Calculated properties

1. cotunnite-type MnF2 (Pnma), (001) surface, 3.4 Å film: r²SCAN (remark: not the ground state) electron affinity χ 3.02 eV
2. Sr2Pt3NiAl4 (C222): r2SCAN+SOC electronic density of states near the Fermi level (within about 0.4 eV) 0.494 states/eV per atom
3. wurtzite ZnSe, tantalum on the zinc site, 4.17% Ta: r2SCAN+rVV10 (remark: doubtful: the moment doesn't fit the electron count, so bands are partly filled on this k-mesh) total magnetic moment per cell 2.75 μ_B, highest spin moment of any atom 1.458 μ_B
4. TlOCl, 2D sheet: WC electron affinity χ 6.29 eV
5. ZnHg$_3$CdS$_5$ (Cm), gallium on the mercury site (site 3 of 3), 1 in 9: HSE computed largest energy gap near the Fermi level 0.698 eV, computed E$_{LUMO}$ − E$_{HOMO}$ 0.000 eV
6. AlScYN$_3$ (P3m1): DD-r2SCANH computed largest energy gap near the Fermi level 1.156 eV, computed E$_{LUMO}$ − E$_{HOMO}$ 1.156 eV
7. Sn$_3$TaS$_8$ (P$\bar{3}$m1), arsenic on the sulfur site (site 4 of 4), 1 in 24: r2SCAN+D3(BJ) electronic density of states near the Fermi level (within about 0.4 eV) 0.268 states/eV per atom
8. SrBa$_2$B$_2$O$_6$ (R$\bar{3}$m), silicon on the boron site, 1 in 8: r²SCAN a-axis lattice constant 5.541 Å, unit-cell parameter c 18.94 Å, mean distance between the dopant and its 3 nearest neighbours 1.611 Å, ΔV/V (per-atom volumes) 1.623 %
9. BaCaAuO2Cl (P2/m): r²SCAN bulk modulus 50 GPa
10. V$_3$Se$_2$S$_2$ (Cm): GGA-PBEsol magnetic moment per atom 0.27 Bohr magnetons per atom
11. Al$_{11}$Ga$_4$GeSb$_{16}$ (C2): r²SCAN a-axis lattice constant 8.745 Å, b-axis lattice constant 24.65 Å, unit-cell parameter c 8.754 Å
12. Mn$_2$CrSrF$_8$ (Cmmm), (100) face, 7.0 Å film: HSE (remark: not the ground state) computed band gap 2.41 eV
13. Nb$_3$B$_4$ (C2/m), hafnium on the niobium site (7-fold site), 1 in 15: GGA-PBEsol substitution energy E$_{sub}$ -0.16 eV
14. Al$_4$NiIr$_2$Ru (P4mm): MACE-MPA-0 (machine-learned potential) average volume per atom 13.3 Å³ per atom
15. Au3CuIn (P21/c), (001) surface, 12.5 Å film: GGA-PBEsol (remark: doubtful) electronic density of states near the Fermi level (within about 0.2 eV) 0.295 states/eV per atom
16. Ti6CoGa2 (P-62m): LDA electronic density of states near the Fermi level (within about 0.4 eV) 1.240 states/eV per atom